- PSG with a cation fraction P/(P + Si) of 1/9 (model Si₃₂P₄O₇₄), reaction P-O + HCl → P-Cl + H-O of one molecule with one P-O bond, one typical 1.57 Å bond, attacked P coordination: 4 O, leaving O coordination: 1 P + 1 Si, angle at leaving O: 122°, molecule adjacent, before reaction: r2SCAN+rVV10 (remark: the glass is a bond-switching model) distance from the attacked P to the leaving O 1.57 Å, distance from the attacked P to the molecule's Cl 3.80 Å, distance from the molecule's Cl to the transferred H 1.29 Å, distance from the leaving O to the transferred H 4.38 Å